Computed values

Q: What does r2SCAN+rVV10 give for C6H2O2Cl4·3H2O (P-1)?
A: The ΔE_hull is 156 meV per atom, the cohesive energy is 4.32 eV/atom and the mass density is 1.96 g cm⁻³.

Q: What does r2SCAN meta-GGA give for Ca8Pt2Sn (C2/m)?
A: The DOS at the Fermi level (SOC included) is 0.47 per eV per atom.

Q: What does r2SCAN+U give for BaNiTeO6 (P312)?
A: The Pugh's ratio B/G is 2.22, the longitudinal sound velocity is 5.60 km/s, the transverse sound velocity is 2.97 km/s, the average speed of sound is 3.32 km/s, the Debye temperature is 407 K and the κ_min is 1.1 W/m-K.

Task: estimate the r2SCAN meta-GGA result for Ba2MgGa4Ge3 (P-4m2).
Answer: absorption cross section per particle volume (C_abs/V) for a small sphere immersed in water, 400 to 700 nm 13 μm²/μm³ and absorption cross section per particle volume (C_abs/V) for a small sphere immersed in water, 700 to 1350 nm 4.2 μm²/μm³

Task: estimate the r2SCAN meta-GGA result for Zr2RuRh (P4/mmm).
Answer: C11 255 GPa, C12 142 GPa, C13 144 GPa, C33 269 GPa, C44 55.0 GPa and C66 27.1 GPa

Q: What does r2SCAN meta-GGA give for Ba3Al2Si3 (Cmcm)?
A: The occupation n_5p per Ba atom is 5.9, the band center ε_5p − E_F of occupied Ba states is -14.00 eV, the occupation n_3p per Al atom is 2.3, the band center ε_3p − E_F of occupied Al states is -3.73 eV, the occupation n_3p per Si atom is 3.6 and the band center ε_3p − E_F of occupied Si states is -2.13 eV.

Q: What does r2SCAN meta-GGA give for Zr2RhGe2 (P4/mbm)?
A: The occupation n_4d per Zr atom is 3.1, the band center ε_4d − E_F of occupied Zr states is -2.44 eV, the occupation n_4d per Rh atom is 8.3, the band center ε_4d − E_F of occupied Rh states is -2.93 eV, the occupation n_4s per Ge atom is 1.3 and the band center ε_4s − E_F of occupied Ge states is -9.68 eV.

Q: What does r2SCAN+rVV10 give for Rb2Mg2SeS2 (C2/m)?
A: The effective electron mass in the a direction is 0.29 m₀, the electron effective mass perpendicular to the ab plane is 0.35 m₀ and the b-axis electron effective mass is 0.36 m₀.

Q: What does r2SCAN+rVV10 give for NaHgPS4 (I-4)?
A: The enthalpy of formation is -0.53 eV/atom.

Q: What does r2SCAN meta-GGA give for Y3Ni2Ag (P4/mmm)?
A: The plasma energy is 5.00 eV, the root-mean-square Fermi velocity is 5.34 ×10⁵ m/s, the product of resistivity and mean free path is 11.0 ×10⁻¹⁶ Ω m², the minimum plasma frequency is 4.30 eV, the maximum plasma frequency is 5.31 eV and the product of resistivity and electron mean free path along the most favourable axis is 9.96 ×10⁻¹⁶ Ω m².

Task: estimate the r2SCAN meta-GGA result for Pd14AlSn (P4/mmm).
Answer: absorption cross section per particle volume (C_abs/V) for a small sphere immersed in water, 400 to 700 nm 18 μm²/μm³ and absorption cross section per particle volume (C_abs/V) for a small sphere immersed in water, 700 to 1350 nm 3.9 μm²/μm³

Q: What does r2SCAN meta-GGA give for Ti3AuC (P21/m)?
A: The density of electronic states at ε_F is 0.61 per eV per atom.

Task: estimate the r2SCAN meta-GGA result for Ca2Pt3AgSi4 (P-4m2).
Answer: calculated band gap including spin-orbit coupling 0.00 eV

Task: estimate the r2SCAN+rVV10 result for C9H13N3O3 (P-1).
Answer: ΔE_hull 246 meV per atom, cohesive energy 4.62 eV/atom and mass density 1.49 g cm⁻³

Task: estimate the r2SCAN meta-GGA result for BaAu5Ge2 (Immm).
Answer: Im ε_inter at ħω = 3 eV 11 and Im ε_inter at ħω = 5 eV 6.9

Task: estimate the r2SCAN meta-GGA result for Au2PdAl (P4/mmm).
Answer: real relative permittivity (n² − k²) at 633 nm -1.6 and imaginary dielectric function ε_2(633 nm) 14